First-principles data

Ga2CuRh2MnTi2 (P-4m2) by HSE12 -> density of states within about 0.4 eV of the Fermi level 0.228 states/eV per atom
AlZn2AgS4 (I-42m), Au on the Zn site, 1 of 8 replaced by DFT (r2SCAN) -> lattice constant a 5.593 Å, lattice constant c 10.52 Å, mean distance from the doped site to its 4 nearest neighbours 2.463 Å, change in volume per atom 0.944 %
Ni2B (I4/mcm), Sb substituting for Ni, 1 in 16 by DFT-LDA -> density of states within about 0.4 eV of the Fermi level 0.517 states/eV per atom
RhMnSi (Pnma), Ir on the Rh site, 1 of 8 replaced by DFT (PBEsol) -> density of states within about 0.4 eV of the Fermi level 0.582 states/eV per atom, spin polarisation near the Fermi level -26.12 %, net spin moment of the cell 26.64 μB, largest spin moment on one atom 3.255 μB
cubic GaP, Co on the Ga site, 1 of 27 replaced by r²SCAN+rVV10 -> net spin moment of the cell 2 μB, largest spin moment on one atom 1.835 μB
Mg2BiPO6 (Cmcm), S substituting for O (4-fold site), 1 in 24 by DFT (r2SCAN) -> substitution energy 3.77 eV
InAgTeS (I212121) by PET-MAD-S 1.6 (machine-learned potential) -> formation energy -0.46 eV/atom
half-Heusler BiNiSc (F-43m), (110) slab, 4.4 Å thick film by DFT (r2SCAN) -> ionization energy 3.90 eV
PtAg5, (10-10) film, about 13 Å thick ({11-20} on the underlying hexagonal axes), with Cu for the outermost Ag by DFT (r2SCAN) (remark: doubtful) -> work function 4.56 eV
GaTi4GeN2 (P-6m2), (11-20) slab, 6.0 Å thick film by hybrid DFT (HSE06) (remark: doubtful: it includes the strain energy of another functional's geometry) -> surface energy 2.07 J/m2
IrCr3 (Pm-3n), Nb on the Cr site, 1 of 24 replaced by DFT (PBEsol) -> substitution energy 0.02 eV
Mg3IrAu2 (P4/mmm), (110) surface, 8.8 Å film by DFT (r2SCAN) -> mean distance to the nearest neighbour 2.713 Å, distance between the film's outermost nuclei 6.884 Å, shortest distance between two atoms 2.600 Å